Calculated properties

1. C$_{2}$H$_{5}$N$_{2}$Cl (Cmc2$_{1}$): r²SCAN+rVV10 formation energy -0.3 eV per atom
2. Rb4NaNp3S8 (R-3m): r²SCAN+rVV10 formation energy -1.8 eV per atom